Relaxed structures from a DFT study of these cases:
- a 2-atom Mg cluster on β-Si3N4(10-10) with 4.5 NH2 and 4.5 NH per nm²
- a single Mg adatom on β-Si3N4(10-10) with 4.5 NH2 and 4.5 NH per nm²
- a 3-atom Mg cluster on β-Si3N4(10-10) with 4.5 NH2 and 4.5 NH per nm²
- a 4-atom Mg cluster on β-Si3N4(10-10) with 4.5 NH2 and 4.5 NH per nm²
- a 5-atom Mg cluster on β-Si3N4(10-10) with 4.5 NH2 and 4.5 NH per nm²
- a 6-atom Mg cluster on β-Si3N4(10-10) with 4.5 NH2 and 4.5 NH per nm²

They can include metastable forms and reference structures, such as a clean host or a free molecule. Learned potentials proposed many of the starting structures, and made any amorphous part.

A slab (H30Mg2N54Si36), relaxed in r2SCAN+rVV10 with the first 48 atoms held:
122
Lattice="11.5584 0 0 -1.5723 11.451 0 0 0 27.6" pbc="T T F"
H 10.956 0.417 2
H 8.768 2.326 2
H 6.58 4.234 2
H 4.391 6.142 2
H 2.203 8.051 2
H 0.014 9.96 2
H 4.838 0.961 3.159
H 2.649 2.87 3.159
H 0.461 4.778 3.159
H 9.831 6.686 3.159
H 7.642 8.595 3.159
H 5.454 10.504 3.159
Si 10.872 0.317 3.477
Si 8.683 2.225 3.477
Si 6.495 4.134 3.477
Si 4.306 6.042 3.477
Si 2.118 7.951 3.477
Si -0.071 9.859 3.477
N 5.232 0.477 3.956
N 9.247 0.663 3.975
N 3.044 2.386 3.956
N 7.058 2.571 3.975
N 0.855 4.294 3.956
N 4.87 4.48 3.975
N 10.225 6.203 3.956
N 2.681 6.388 3.975
N 8.037 8.111 3.956
N 0.493 8.297 3.975
N 5.848 10.02 3.956
N 9.863 10.205 3.975
N 0.355 1.511 4.179
N 9.725 3.42 4.179
N 7.536 5.328 4.179
N 5.348 7.237 4.179
N 3.159 9.145 4.179
N 0.971 11.054 4.179
Si 1.998 1.186 4.629
Si -0.19 3.095 4.629
Si 9.18 5.004 4.629
Si 6.991 6.912 4.629
Si 4.803 8.82 4.629
Si 2.614 10.729 4.629
Si 6.138 1.516 4.997
Si 3.95 3.425 4.997
Si 1.761 5.333 4.997
Si -0.427 7.242 4.997
Si 8.943 9.15 4.997
Si 6.754 11.059 4.997
N 7.251 0.601 5.945
N 5.064 2.511 5.945
N 2.875 4.417 5.943
N 0.687 6.325 5.943
N 7.872 10.145 5.949
N 10.061 8.238 5.95
N 2.126 1.273 6.357
N -0.063 3.185 6.353
N 9.296 5.083 6.352
N 7.111 6.994 6.357
N 4.927 8.904 6.359
N 2.741 10.811 6.36
Si 3.253 0.365 7.307
Si 1.061 2.273 7.304
Si 10.422 4.169 7.303
Si 8.236 6.076 7.307
Si 6.053 7.99 7.31
Si 3.868 9.9 7.311
Si 7.378 0.739 7.671
Si 5.192 2.649 7.673
Si 3.006 4.548 7.668
Si 0.81 6.45 7.665
Si 10.179 8.362 7.677
Si 7.993 10.279 7.677
N 9.014 0.406 8.143
N 6.826 2.315 8.143
N 4.641 4.229 8.144
N 2.448 6.126 8.132
N 0.264 8.032 8.157
N 9.631 9.941 8.169
N 4.156 1.432 8.301
N 1.972 3.337 8.287
N -0.232 5.248 8.271
N 9.131 7.16 8.289
N 6.948 9.071 8.303
N 4.765 10.977 8.304
N 0.164 1.235 8.364
N 9.534 3.138 8.373
N 7.348 5.045 8.376
N 5.159 6.961 8.385
N 2.975 8.86 8.388
N 0.782 10.773 8.371
Si 10.092 1.564 8.847
Si 3.523 7.273 8.832
Si 1.344 9.204 8.828
Si -0.851 11.118 8.832
Si 7.906 3.469 8.853
Si 5.722 5.38 8.858
H 4.489 1.008 9.156
H 2.199 2.99 9.207
H 9.33 6.835 9.231
H 7.253 8.663 9.176
H 5.105 10.55 9.155
H -0.192 5.052 9.263
N 3.417 6.978 10.525
N 10.037 1.289 10.551
N 7.861 3.196 10.556
N 5.694 5.116 10.563
N 1.22 9.021 10.581
N -0.86 10.925 10.562
H 9.121 1.52 10.927
H 2.546 6.671 10.936
H 0.576 9.745 10.923
H 9.756 11.009 10.934
H 1.258 0.198 11.021
H 6.95 3.406 10.951
H 4.807 5.371 10.982
H 10.722 1.82 11.078
H 8.558 3.718 11.076
H 6.439 5.577 11.072
H 2.112 9.095 11.054
H 3.965 7.505 11.189
Mg -0.095 7.332 11.448
Mg 1.625 7.39 14.33

A slab (H30Mg2N54Si36), relaxed in r2SCAN+rVV10 with the first 48 atoms held:
122
Lattice="11.5584 0 0 -1.5723 11.451 0 0 0 27.6" pbc="T T F"
H 10.956 0.417 2
H 8.768 2.326 2
H 6.58 4.234 2
H 4.391 6.142 2
H 2.203 8.051 2
H 0.014 9.96 2
H 4.838 0.961 3.159
H 2.649 2.87 3.159
H 0.461 4.778 3.159
H 9.831 6.686 3.159
H 7.642 8.595 3.159
H 5.454 10.504 3.159
Si 10.872 0.317 3.477
Si 8.683 2.225 3.477
Si 6.495 4.134 3.477
Si 4.306 6.042 3.477
Si 2.118 7.951 3.477
Si -0.071 9.859 3.477
N 5.232 0.477 3.956
N 9.247 0.663 3.975
N 3.044 2.386 3.956
N 7.058 2.571 3.975
N 0.855 4.294 3.956
N 4.87 4.48 3.975
N 10.225 6.203 3.956
N 2.681 6.388 3.975
N 8.037 8.111 3.956
N 0.493 8.297 3.975
N 5.848 10.02 3.956
N 9.863 10.205 3.975
N 0.355 1.511 4.179
N 9.725 3.42 4.179
N 7.536 5.328 4.179
N 5.348 7.237 4.179
N 3.159 9.145 4.179
N 0.971 11.054 4.179
Si 1.998 1.186 4.629
Si -0.19 3.095 4.629
Si 9.18 5.004 4.629
Si 6.991 6.912 4.629
Si 4.803 8.82 4.629
Si 2.614 10.729 4.629
Si 6.138 1.516 4.997
Si 3.95 3.425 4.997
Si 1.761 5.333 4.997
Si -0.427 7.242 4.997
Si 8.943 9.15 4.997
Si 6.754 11.059 4.997
N 7.251 0.6 5.945
N 5.061 2.509 5.944
N 2.878 4.419 5.948
N 7.867 10.142 5.948
N 0.693 6.33 5.951
N 10.06 8.234 5.95
N 2.122 1.273 6.353
N -0.077 3.172 6.353
N 9.301 5.087 6.355
N 7.113 6.993 6.356
N 4.928 8.904 6.359
N 2.741 10.815 6.358
Si 3.243 0.359 7.305
Si 1.048 2.257 7.305
Si 10.419 4.165 7.308
Si 8.241 6.08 7.309
Si 6.054 7.989 7.307
Si 3.867 9.905 7.308
Si 7.38 0.734 7.672
Si 5.188 2.636 7.668
Si 2.999 4.539 7.672
Si 0.807 6.453 7.679
Si 10.179 8.367 7.68
Si 7.993 10.279 7.675
N 6.822 2.312 8.133
N 9.628 9.946 8.148
N 9.014 0.407 8.152
N 4.636 4.213 8.159
N 2.449 6.118 8.174
N 0.26 8.03 8.173
N 4.154 1.425 8.289
N 1.958 3.332 8.274
N -0.232 5.242 8.284
N 9.132 7.162 8.291
N 6.944 9.069 8.303
N 4.767 10.973 8.306
N 0.161 1.227 8.376
N 9.528 3.141 8.386
N 7.35 5.049 8.385
N 5.157 6.944 8.372
N 2.968 8.863 8.375
N 0.777 10.775 8.369
Si 7.895 3.463 8.847
Si 5.717 5.372 8.845
Si 3.534 7.299 8.833
Si 1.335 9.207 8.842
Si 10.093 1.565 8.866
Si -0.854 11.104 8.853
H 5.121 10.533 9.146
H 4.403 1.056 9.196
H -0.035 4.912 9.223
H 9.304 6.847 9.24
H 7.247 8.667 9.181
H 2.054 3.087 9.251
N 7.803 3.138 10.542
N 10.068 1.315 10.572
N 5.603 5.229 10.557
N 3.434 7.116 10.59
N 1.329 9.013 10.569
N -0.909 10.829 10.556
H 6.866 3.065 10.912
H 0.386 9.101 10.94
H 9.729 11.033 10.936
H 9.178 1.594 10.974
H 4.985 4.551 10.981
H 4.349 6.991 11.012
H 2.905 7.89 10.993
H 1.873 9.74 11.027
H 10.806 1.804 11.068
H 8.345 3.753 11.144
H 6.421 5.392 11.126
H -0.234 11.366 11.09
Mg 2.145 5.455 11.306
Mg 10.488 5.905 11.944

A slab (H30Mg2N54Si36), relaxed in r2SCAN+rVV10 with the first 48 atoms held:
122
Lattice="11.5584 0 0 -1.5723 11.451 0 0 0 27.6" pbc="T T F"
H 10.956 0.417 2
H 8.768 2.326 2
H 6.58 4.234 2
H 4.391 6.142 2
H 2.203 8.051 2
H 0.014 9.96 2
H 4.838 0.961 3.159
H 2.649 2.87 3.159
H 0.461 4.778 3.159
H 9.831 6.686 3.159
H 7.642 8.595 3.159
H 5.454 10.504 3.159
Si 10.872 0.317 3.477
Si 8.683 2.225 3.477
Si 6.495 4.134 3.477
Si 4.306 6.042 3.477
Si 2.118 7.951 3.477
Si -0.071 9.859 3.477
N 5.232 0.477 3.956
N 9.247 0.663 3.975
N 3.044 2.386 3.956
N 7.058 2.571 3.975
N 0.855 4.294 3.956
N 4.87 4.48 3.975
N 10.225 6.203 3.956
N 2.681 6.388 3.975
N 8.037 8.111 3.956
N 0.493 8.297 3.975
N 5.848 10.02 3.956
N 9.863 10.205 3.975
N 0.355 1.511 4.179
N 9.725 3.42 4.179
N 7.536 5.328 4.179
N 5.348 7.237 4.179
N 3.159 9.145 4.179
N 0.971 11.054 4.179
Si 1.998 1.186 4.629
Si -0.19 3.095 4.629
Si 9.18 5.004 4.629
Si 6.991 6.912 4.629
Si 4.803 8.82 4.629
Si 2.614 10.729 4.629
Si 6.138 1.516 4.997
Si 3.95 3.425 4.997
Si 1.761 5.333 4.997
Si -0.427 7.242 4.997
Si 8.943 9.15 4.997
Si 6.754 11.059 4.997
N 2.873 4.416 5.948
N 0.686 6.326 5.946
N 10.055 8.234 5.944
N 7.869 10.145 5.946
N 7.258 0.606 5.952
N 5.067 2.509 5.951
N 2.119 1.265 6.357
N -0.064 3.177 6.359
N 9.308 5.089 6.357
N 7.117 6.999 6.353
N 4.918 8.898 6.353
N 2.734 10.811 6.356
Si 3.245 0.351 7.311
Si 1.061 2.261 7.309
Si 10.434 4.179 7.307
Si 8.238 6.085 7.305
Si 6.041 7.981 7.305
Si 3.853 9.889 7.308
Si 7.371 0.726 7.679
Si 5.186 2.64 7.681
Si 2.999 4.552 7.676
Si 0.814 6.462 7.673
Si 10.182 8.362 7.669
Si 7.991 10.263 7.67
N 4.634 4.218 8.15
N 0.258 8.04 8.138
N 9.626 9.939 8.147
N 9.013 0.391 8.174
N 6.825 2.304 8.176
N 2.447 6.13 8.151
N 4.138 1.435 8.291
N 1.951 3.342 8.306
N -0.226 5.248 8.306
N 9.147 7.151 8.292
N 6.95 9.057 8.276
N 4.76 10.966 8.286
N 0.166 1.218 8.38
N 9.534 3.135 8.371
N 7.343 5.048 8.365
N 5.155 6.951 8.375
N 2.966 8.862 8.383
N 0.782 10.774 8.389
Si 10.099 1.57 8.83
Si 7.902 3.482 8.838
Si -0.853 11.088 8.846
Si 5.712 5.377 8.852
Si 3.528 7.286 8.864
Si 1.335 9.189 8.857
H 0.131 4.806 9.144
H 4.315 1.118 9.238
H 2.269 2.931 9.174
H 9.42 6.768 9.187
H 7.082 8.784 9.242
H 4.971 10.624 9.216
N -0.957 10.853 10.539
N 9.987 1.391 10.589
N 7.902 3.298 10.569
N 5.662 5.104 10.556
N 3.498 7.029 10.569
N 1.272 8.878 10.555
H 6.961 3.396 10.941
H 4.742 5.305 10.936
H 0.341 8.984 10.935
H 10.895 1.383 11.038
H 9.391 2.141 10.955
H 8.451 4.028 11.016
H 2.6 7.288 10.968
H 9.822 10.399 10.994
H 6.334 5.647 11.086
H 4.224 7.526 11.073
H 1.896 9.459 11.108
H -0.277 11.216 11.189
Mg 7.14 11.16 11.33
Mg 5.511 0.282 11.936

A slab (H30Mg2N54Si36), relaxed in r2SCAN+rVV10 with the first 48 atoms held:
122
Lattice="11.5584 0 0 -1.5723 11.451 0 0 0 27.6" pbc="T T F"
H 10.956 0.417 2
H 8.768 2.326 2
H 6.58 4.234 2
H 4.391 6.142 2
H 2.203 8.051 2
H 0.014 9.96 2
H 4.838 0.961 3.159
H 2.649 2.87 3.159
H 0.461 4.778 3.159
H 9.831 6.686 3.159
H 7.642 8.595 3.159
H 5.454 10.504 3.159
Si 10.872 0.317 3.477
Si 8.683 2.225 3.477
Si 6.495 4.134 3.477
Si 4.306 6.042 3.477
Si 2.118 7.951 3.477
Si -0.071 9.859 3.477
N 5.232 0.477 3.956
N 9.247 0.663 3.975
N 3.044 2.386 3.956
N 7.058 2.571 3.975
N 0.855 4.294 3.956
N 4.87 4.48 3.975
N 10.225 6.203 3.956
N 2.681 6.388 3.975
N 8.037 8.111 3.956
N 0.493 8.297 3.975
N 5.848 10.02 3.956
N 9.863 10.205 3.975
N 0.355 1.511 4.179
N 9.725 3.42 4.179
N 7.536 5.328 4.179
N 5.348 7.237 4.179
N 3.159 9.145 4.179
N 0.971 11.054 4.179
Si 1.998 1.186 4.629
Si -0.19 3.095 4.629
Si 9.18 5.004 4.629
Si 6.991 6.912 4.629
Si 4.803 8.82 4.629
Si 2.614 10.729 4.629
Si 6.138 1.516 4.997
Si 3.95 3.425 4.997
Si 1.761 5.333 4.997
Si -0.427 7.242 4.997
Si 8.943 9.15 4.997
Si 6.754 11.059 4.997
N 7.254 0.603 5.941
N 5.071 2.508 5.94
N 2.873 4.409 5.949
N 0.684 6.32 5.948
N 10.052 8.231 5.944
N 7.863 10.139 5.944
N 2.11 1.271 6.358
N -0.091 3.162 6.353
N 9.294 5.078 6.356
N 7.115 6.994 6.357
N 4.934 8.917 6.362
N 2.762 10.851 6.368
Si 3.222 0.34 7.305
Si 1.026 2.246 7.309
Si 10.407 4.153 7.311
Si 8.227 6.064 7.313
Si 6.041 7.97 7.311
Si 3.847 9.885 7.31
Si 7.388 0.738 7.658
Si 5.188 2.653 7.657
Si 2.986 4.545 7.678
Si 0.801 6.448 7.679
Si 10.171 8.358 7.672
Si 7.992 10.271 7.668
N 9.005 0.394 8.139
N 6.808 2.293 8.145
N 4.624 4.207 8.147
N 0.244 8.024 8.144
N 9.616 9.936 8.136
N 2.434 6.114 8.163
N 4.159 1.406 8.336
N 1.967 3.303 8.283
N -0.241 5.23 8.29
N 9.117 7.153 8.298
N 2.95 8.845 8.35
N 6.92 9.074 8.305
N 0.149 1.212 8.378
N 9.521 3.12 8.382
N 7.334 5.022 8.373
N 5.145 6.933 8.362
N 0.764 10.755 8.362
N 4.768 10.962 8.354
Si 10.083 1.546 8.876
H 3.485 1.883 8.939
Si 7.895 3.453 8.866
Si 5.708 5.362 8.868
Si 3.519 7.275 8.863
Si 1.323 9.176 8.863
H 5.389 10.341 8.884
Si -0.865 11.085 8.863
H -0.077 4.935 9.243
H 9.407 6.77 9.187
H 7.242 8.664 9.173
H 1.793 3.292 9.287
Mg 5.23 0.441 10.146
N -0.906 10.771 10.55
N 10.058 1.251 10.563
N 7.848 3.151 10.551
N 5.658 5.088 10.56
N 3.497 7.026 10.56
N 1.283 8.88 10.553
H 0.368 9.068 10.95
H 9.162 1.429 11.003
H 6.936 3.229 10.984
H 4.766 5.337 10.979
H 2.585 7.206 10.967
H 9.747 10.975 10.959
H 10.799 1.69 11.1
H 8.543 3.611 11.124
H 6.408 5.492 11.104
H 4.183 7.564 11.078
H 1.969 9.419 11.08
H -0.195 11.258 11.088
Mg 3.069 2.234 11.894

A slab (H30Mg2N54Si36), relaxed in PBEsol with the first 48 atoms held:
122
Lattice="11.5584 0 0 -1.5723 11.451 0 0 0 27.6" pbc="T T F"
H 10.956 0.417 2
H 8.768 2.326 2
H 6.58 4.234 2
H 4.391 6.142 2
H 2.203 8.051 2
H 0.014 9.96 2
H 4.838 0.961 3.159
H 2.649 2.87 3.159
H 0.461 4.778 3.159
H 9.831 6.686 3.159
H 7.642 8.595 3.159
H 5.454 10.504 3.159
Si 10.872 0.317 3.477
Si 8.683 2.225 3.477
Si 6.495 4.134 3.477
Si 4.306 6.042 3.477
Si 2.118 7.951 3.477
Si -0.071 9.859 3.477
N 5.232 0.477 3.956
N 9.247 0.663 3.975
N 3.044 2.386 3.956
N 7.058 2.571 3.975
N 0.855 4.294 3.956
N 4.87 4.48 3.975
N 10.225 6.203 3.956
N 2.681 6.388 3.975
N 8.037 8.111 3.956
N 0.493 8.297 3.975
N 5.848 10.02 3.956
N 9.863 10.205 3.975
N 0.355 1.511 4.179
N 9.725 3.42 4.179
N 7.536 5.328 4.179
N 5.348 7.237 4.179
N 3.159 9.145 4.179
N 0.971 11.054 4.179
Si 1.998 1.186 4.629
Si -0.19 3.095 4.629
Si 9.18 5.004 4.629
Si 6.991 6.912 4.629
Si 4.803 8.82 4.629
Si 2.614 10.729 4.629
Si 6.138 1.516 4.997
Si 3.95 3.425 4.997
Si 1.761 5.333 4.997
Si -0.427 7.242 4.997
Si 8.943 9.15 4.997
Si 6.754 11.059 4.997
N 7.254 0.604 5.951
N 5.065 2.514 5.951
N 2.879 4.42 5.953
N 0.693 6.333 5.956
N 10.061 8.235 5.959
N 7.869 10.145 5.953
N 2.13 1.275 6.359
N -0.071 3.174 6.359
N 9.307 5.088 6.362
N 7.12 6.994 6.363
N 4.934 8.906 6.365
N 2.747 10.816 6.363
Si 3.251 0.363 7.317
Si 1.054 2.258 7.315
Si 10.425 4.168 7.321
Si 8.246 6.081 7.323
Si 6.06 7.992 7.32
Si 3.873 9.908 7.32
Si 7.383 0.736 7.684
Si 5.191 2.639 7.681
Si 3.004 4.543 7.682
Si 0.811 6.456 7.689
Si 10.183 8.369 7.694
Si 7.997 10.282 7.686
N 9.017 0.409 8.168
N 6.826 2.314 8.154
N 4.64 4.217 8.176
N 2.452 6.122 8.18
N 0.264 8.033 8.192
N 9.631 9.948 8.165
N 4.166 1.418 8.322
N 1.966 3.329 8.297
N -0.229 5.243 8.313
N 9.131 7.165 8.322
N 6.946 9.072 8.334
N 4.776 10.969 8.339
N 0.169 1.23 8.397
N 9.536 3.143 8.408
N 7.357 5.052 8.413
N 5.164 6.947 8.394
N 2.974 8.864 8.391
N 0.784 10.777 8.386
Si 10.099 1.564 8.892
Si 7.902 3.464 8.88
Si 5.722 5.374 8.879
Si 3.537 7.298 8.86
Si 1.343 9.21 8.869
Si -0.847 11.105 8.88
H 4.553 0.946 9.142
H 7.346 8.597 9.147
H 5.237 10.449 9.092
H 0.066 4.846 9.213
H 9.38 6.785 9.243
H 2.147 3.02 9.256
N 10.067 1.311 10.605
N 7.822 3.135 10.582
N 5.599 5.229 10.596
N 3.403 7.098 10.611
N 1.34 9.029 10.606
N -0.91 10.833 10.591
H 9.714 11.083 10.949
H 9.156 1.619 10.978
H 6.872 3.083 10.952
H 4.95 4.56 11.016
H 2.812 7.856 10.999
H 0.383 9.16 10.967
H 1.903 9.767 11.045
H 10.796 1.838 11.095
H 4.32 6.985 11.06
H -0.23 11.39 11.115
H 8.369 3.781 11.17
Mg 2.157 5.365 11.248
H 6.42 5.396 11.176
Mg 10.507 5.713 11.83

A slab (H30Mg2N54Si36), relaxed in rev-vdW-DF2 with the first 48 atoms held:
122
Lattice="11.5584 0 0 -1.5723 11.451 0 0 0 27.6" pbc="T T F"
H 10.956 0.417 2
H 8.768 2.326 2
H 6.58 4.234 2
H 4.391 6.142 2
H 2.203 8.051 2
H 0.014 9.96 2
H 4.838 0.961 3.159
H 2.649 2.87 3.159
H 0.461 4.778 3.159
H 9.831 6.686 3.159
H 7.642 8.595 3.159
H 5.454 10.504 3.159
Si 10.872 0.317 3.477
Si 8.683 2.225 3.477
Si 6.495 4.134 3.477
Si 4.306 6.042 3.477
Si 2.118 7.951 3.477
Si -0.071 9.859 3.477
N 5.232 0.477 3.956
N 9.247 0.663 3.975
N 3.044 2.386 3.956
N 7.058 2.571 3.975
N 0.855 4.294 3.956
N 4.87 4.48 3.975
N 10.225 6.203 3.956
N 2.681 6.388 3.975
N 8.037 8.111 3.956
N 0.493 8.297 3.975
N 5.848 10.02 3.956
N 9.863 10.205 3.975
N 0.355 1.511 4.179
N 9.725 3.42 4.179
N 7.536 5.328 4.179
N 5.348 7.237 4.179
N 3.159 9.145 4.179
N 0.971 11.054 4.179
Si 1.998 1.186 4.629
Si -0.19 3.095 4.629
Si 9.18 5.004 4.629
Si 6.991 6.912 4.629
Si 4.803 8.82 4.629
Si 2.614 10.729 4.629
Si 6.138 1.516 4.997
Si 3.95 3.425 4.997
Si 1.761 5.333 4.997
Si -0.427 7.242 4.997
Si 8.943 9.15 4.997
Si 6.754 11.059 4.997
N 7.252 0.601 5.956
N 5.063 2.511 5.955
N 2.88 4.42 5.956
N 0.692 6.331 5.961
N 10.061 8.235 5.962
N 7.867 10.142 5.958
N 2.124 1.276 6.363
N -0.076 3.175 6.363
N 9.301 5.088 6.365
N 7.112 6.993 6.367
N 4.927 8.904 6.369
N 2.741 10.815 6.368
Si 3.252 0.37 7.325
Si 1.057 2.268 7.325
Si 10.428 4.176 7.329
Si 8.248 6.09 7.33
Si 6.06 7.997 7.33
Si 3.874 9.912 7.33
Si 7.393 0.747 7.689
Si 5.2 2.652 7.686
Si 3.012 4.556 7.687
Si 0.822 6.468 7.695
Si 10.194 8.382 7.698
Si 8.007 10.293 7.693
N 9.03 0.425 8.174
N 6.84 2.33 8.155
N 4.653 4.234 8.178
N 2.467 6.139 8.181
N 0.278 8.049 8.199
N 9.645 9.965 8.17
N 4.165 1.438 8.316
N 1.97 3.347 8.299
N -0.222 5.257 8.31
N 9.141 7.177 8.317
N 6.953 9.084 8.329
N 4.776 10.987 8.334
N 0.182 1.252 8.431
N 9.548 3.164 8.442
N 7.369 5.071 8.441
N 5.176 6.967 8.43
N 2.987 8.883 8.43
N 0.796 10.797 8.42
Si 10.107 1.579 8.913
Si 7.908 3.478 8.896
Si 5.729 5.387 8.897
Si 3.543 7.309 8.889
Si 1.35 9.224 8.894
Si -0.84 11.12 8.901
H 4.409 1.067 9.233
H 7.238 8.689 9.226
H 5.125 10.545 9.185
H 2.049 3.113 9.29
H -0.043 4.94 9.267
H 9.298 6.87 9.281
N 10.06 1.306 10.628
N 7.8 3.13 10.597
N 5.596 5.223 10.615
N 3.404 7.087 10.646
N 1.333 9.028 10.633
N -0.917 10.826 10.613
H 9.151 1.585 11.013
H 6.85 3.05 10.957
H 4.961 4.541 11.032
H 2.83 7.845 11.047
H 0.38 9.138 10.998
H 9.706 11.039 10.976
H 10.788 1.814 11.139
H 4.321 6.977 11.093
H 1.89 9.76 11.089
H 8.329 3.757 11.213
H 6.406 5.4 11.206
H -0.249 11.377 11.158
Mg 2.144 5.346 11.39
Mg 10.406 5.969 11.977

A slab (H30Mg2N54Si36), relaxed in PBEsol with the first 48 atoms held:
122
Lattice="11.5584 0 0 -1.5723 11.451 0 0 0 27.6" pbc="T T F"
H 10.956 0.417 2
H 8.768 2.326 2
H 6.58 4.234 2
H 4.391 6.142 2
H 2.203 8.051 2
H 0.014 9.96 2
H 4.838 0.961 3.159
H 2.649 2.87 3.159
H 0.461 4.778 3.159
H 9.831 6.686 3.159
H 7.642 8.595 3.159
H 5.454 10.504 3.159
Si 10.872 0.317 3.477
Si 8.683 2.225 3.477
Si 6.495 4.134 3.477
Si 4.306 6.042 3.477
Si 2.118 7.951 3.477
Si -0.071 9.859 3.477
N 5.232 0.477 3.956
N 9.247 0.663 3.975
N 3.044 2.386 3.956
N 7.058 2.571 3.975
N 0.855 4.294 3.956
N 4.87 4.48 3.975
N 10.225 6.203 3.956
N 2.681 6.388 3.975
N 8.037 8.111 3.956
N 0.493 8.297 3.975
N 5.848 10.02 3.956
N 9.863 10.205 3.975
N 0.355 1.511 4.179
N 9.725 3.42 4.179
N 7.536 5.328 4.179
N 5.348 7.237 4.179
N 3.159 9.145 4.179
N 0.971 11.054 4.179
Si 1.998 1.186 4.629
Si -0.19 3.095 4.629
Si 9.18 5.004 4.629
Si 6.991 6.912 4.629
Si 4.803 8.82 4.629
Si 2.614 10.729 4.629
Si 6.138 1.516 4.997
Si 3.95 3.425 4.997
Si 1.761 5.333 4.997
Si -0.427 7.242 4.997
Si 8.943 9.15 4.997
Si 6.754 11.059 4.997
N 7.258 0.607 5.945
N 5.073 2.51 5.946
N 7.867 10.143 5.949
N 2.875 4.411 5.956
N 0.687 6.322 5.956
N 10.056 8.233 5.951
N 2.111 1.276 6.362
N -0.087 3.17 6.36
N 9.295 5.082 6.363
N 7.118 6.998 6.364
N 4.937 8.921 6.368
N 2.766 10.857 6.374
Si 3.232 0.355 7.318
Si 1.037 2.259 7.321
Si 10.417 4.166 7.325
Si 8.235 6.074 7.326
Si 6.049 7.981 7.322
Si 3.859 9.901 7.323
Si 7.398 0.749 7.667
Si 5.196 2.661 7.667
Si 2.997 4.556 7.689
Si 0.812 6.461 7.689
Si 10.181 8.37 7.682
Si 8.003 10.286 7.675
N 6.822 2.308 8.15
N 9.629 9.95 8.149
N 9.02 0.412 8.15
N 4.637 4.22 8.16
N 2.448 6.129 8.176
N 0.256 8.04 8.162
N 1.979 3.313 8.305
N -0.237 5.248 8.31
N 9.113 7.175 8.321
N 6.923 9.093 8.332
N 0.163 1.231 8.409
N 4.172 1.413 8.353
N 9.536 3.141 8.419
N 7.349 5.041 8.411
N 5.16 6.95 8.396
N 2.963 8.864 8.381
N 0.775 10.774 8.39
N 4.8 10.957 8.375
H 5.472 10.303 8.835
Si 10.094 1.56 8.907
Si 7.903 3.462 8.896
Si 5.716 5.373 8.899
Si 3.53 7.29 8.893
Si 1.334 9.193 8.896
Si -0.855 11.1 8.893
H 3.497 1.885 8.981
H 9.422 6.77 9.206
H 7.316 8.628 9.155
H 1.81 3.281 9.321
H -0.091 4.962 9.28
Mg 5.241 0.368 10.193
N 10.056 1.261 10.603
N 7.823 3.14 10.586
N 5.636 5.093 10.599
N 3.484 7.04 10.6
N 1.281 8.902 10.596
N -0.916 10.782 10.588
H 9.139 1.468 11.019
H 6.884 3.267 10.983
H 4.724 5.386 10.982
H 2.552 7.278 10.972
H 0.348 9.137 10.964
H 9.715 11.029 10.963
H 10.794 1.732 11.139
H 6.379 5.531 11.146
H 4.167 7.609 11.111
H 1.966 9.484 11.103
H -0.217 11.316 11.123
H 8.508 3.619 11.172
Mg 3.018 2.102 11.866
